Computed values

## CdZn2Se3 (P3m1), uniaxial [11-20] strain of +1.5%
DFT (LDA) results
theoretical smallest direct gap: 0.502 eV